We ran PBE on a (001)-oriented surface of NaBiSe2 in Fd-3m (15.1 Å slab) and found that its EA is 3.5 eV.
We ran PBE+D3(BJ) on a freestanding sheet of Mo4Se5S3 in Cm (2-layer stack) (remark: doubtful) and found that its EA is 3.9 eV.
We ran PBEsol on a (110)-oriented surface of CsKSiF6 in F-43m (9.1 Å slab) and found that its EA is 1.4 eV.
When a (100)-oriented surface of MgHg2Te3 in I-4m2 (4.6 Å slab) is calculated with HSE06@PBE, the EA is 3.5 eV.
We ran PBEsol on a (11-20)-oriented surface of Al2PAs in P3m1 (7.9 Å slab) and found that its EA is 4.0 eV.
When a freestanding sheet of Janus SnSSe in P3m1 (3-layer stack) is calculated with HSE06 (remark: doubtful), the EA is 5.6 eV.
We ran rev-vdW-DF2 on a freestanding sheet of ScGe2SbS5 in P3m1 (2-layer stack) (remark: doubtful) and found that its EA is 6.6 eV.
We ran PBE on a (100)-oriented surface of In3P2As in I-4m2 (4.3 Å slab) and found that its EA is 3.6 eV.
When a (010)-oriented surface of orthorhombic BaI2 in Pnma (8.2 Å slab) is calculated with PBE, the EA is 3.0 eV.
When a freestanding sheet of B2PN is calculated with PBE, the EA is 3.2 eV.
We ran PBE on a freestanding sheet of InGaSeTe (remark: doubtful) and found that its EA is 4.3 eV.
We ran HSEsol on Te substituting for Se in a sheet of InGaSSe (1 in 9) (remark: doubtful) and found that its EA is 4.5 eV.
We ran r2SCAN on the (100) surface of Ag2GeS3 in Cmc21 (17.5 Å film) and found that its EA is 4.5 eV.
When a (010) slab of ZrO2 (thickness: approx. 10 Å) is calculated with r2SCAN, the EA is 3.6 eV.
When a freestanding sheet of Mo3Se2S4 in P1 (2-layer stack) is calculated with PBE+D3(BJ) (remark: doubtful), the EA is 4.1 eV.
When a (010)-oriented surface of orthorhombic Ag2SO4 (8.5 Å slab) is calculated with LDA, the EA is 5.1 eV.
When a (11-20)-oriented surface of GaAlP2 in P3m1 (9.7 Å slab) is calculated with HSE06@PBE, the EA is 3.7 eV.
When a freestanding sheet of Cd3HgCl5Br3 in Cm (2-layer stack) is calculated with PBEsol+D3(BJ) (remark: doubtful), the EA is 4.9 eV.
When a (11-20)-oriented surface of MgPbSSe in R3m (6.1 Å slab) is calculated with PBE0@PBE, the EA is 3.3 eV.
We ran PBE on a (001)-oriented surface of ZnTa2O6 in C2 (11.7 Å slab) and found that its EA is 2.1 eV.
When a (010)-oriented surface of Sc3AlN4 in C2/m (7.7 Å slab) is calculated with PBEsol, the EA is 2.9 eV.
When the (001) surface of rock-salt ZnO in Fm-3m (14.9 Å film) is calculated with PW91, the EA is 4.3 eV. In experiments on ZnO (P63mc), the electron affinity is 4.35 eV (approximate).
We ran r2SCAN+rVV10 on a freestanding sheet of rhombohedral WS2 (1-layer slab) and found that its EA is 3.8 eV.
When a sheet of In2TeSe in R3m (3 layers) is calculated with HSE06@PBE (remark: doubtful), the EA is 4.1 eV.